DFT results

r²SCAN predicts that orthorhombic NiMoSi (No. 62) has a resistivity times mean free path along worst axis of 37.7 ×10⁻¹⁶ Ω m².
r2SCAN+SOC predicts that cubic ordered Rb0.25Na0.75CaBr3 (No. 204) has a valence spin splitting of 0.00 meV, a valence spin splitting coefficient α of 0.00 eV Å, a conduction spin splitting of 0.00 meV and a conduction spin splitting coefficient α of 0.00 eV Å.
r2SCAN+SOC predicts that Y2FeIr3 (R-3m) has an orbital moments (spins along [0.50 1 −0.20], Fe) of 0.106 μB, an orbital moments (spins along [0.50 1 −0.20], Ir) of 0.018 μB, an orbital moments (spins along a, Fe) of 0.103 μB and an orbital moments (spins along a, Ir) of 0.029 μB.
r²SCAN predicts that Mg2HfSnN4 (P2/m) has a nearest neighbours (Hf–N) of 2.20 Å, a nearest neighbours (Sn–N) of 2.20 Å and a nearest neighbours (Mg–N) of 2.25 Å.
r²SCAN gives tetragonal CuFeHf4 (No. 123) (remark: metallic, and in good metals electrons carry most of the heat) a bulk over shear modulus of 2.28, a longitudinal sound speed of 3.93 km/s, a transverse sound speed of 2.07 km/s, a mean sound speed of 2.31 km/s, a Debye temperature of 262 K and a minimum lattice thermal conductivity of 0.65 W/(m K).
r2SCAN+rVV10 gives tetragonal Ag2BaSbAs (No. 129) a shear modulus of 22.7 GPa, a Young's modulus of 60.8 GPa, a Poisson ratio of 0.34, a density of 7.32 g/cm³, a hydrostatic bulk modulus of 63.7 GPa and a universal anisotropy index of 0.07.
r²SCAN predicts that tetragonal Al4Ir5Co (No. 123) has a log moment slope with log volume of 0.31 and a hydrostatic bulk modulus of 251 GPa.
r2SCAN+U predicts that rhombohedral FePb4Sb3O13 (No. 160) has a nearest neighbours (Sb–O) of 1.95 Å, a nearest neighbours (Fe–O) of 2.03 Å and a nearest neighbours (Pb–O) of 2.27 Å.